{"compound": "moissanite-6H (carborundum)", "method": "RPBE", "relative energy E_rel (reference: R3m structure) [meV atom⁻¹]": -0.03}